Calculated properties

Zr2Co6C (Fm-3m) / r2SCAN meta-GGA / plasma frequency 2.40 eV / rms Fermi velocity 2.96 ×10⁵ m/s / resistivity times mean free path 26.9 ×10⁻¹⁶ Ω m² / spin polarisation of current -74 %
Mo3Cr5 (Cmmm) / r2SCAN meta-GGA / plasma frequency 4.61 eV / rms Fermi velocity 6.23 ×10⁵ m/s / resistivity times mean free path 15.1 ×10⁻¹⁶ Ω m² / lowest plasma frequency 4.39 eV / highest plasma frequency 4.75 eV / resistivity times mean free path along best axis 14.3 ×10⁻¹⁶ Ω m²